With PET-MAD-S 1.6 (machine-learned potential), we obtain for PbCd4Se5 (Imm2) a volume of 30.8 Å³/atom.

Calculations on Ag6AsAu2 (Immm) with DFT-r2SCAN yield an elastic Debye temperature of 185.9 K.

With r2SCAN+SOC, we obtain for Mn2FeAl (Fm-3m) (remark: not the ground state) a net moment of 1.93 μB/atom.

Calculations on BiCuSr (P4/nmm) with DFT (LDA) yield a bulk modulus of 52 GPa.